VCr$_4$Al (F$\bar{4}$3m), substitutional iron impurity at the chromium site (Fe$_\text{Cr}$), substituted fraction x = 1/16; r²SCAN; electronic DOS in a window of about ±0.4 eV centered on the Fermi energy: 0.579 states/eV per atom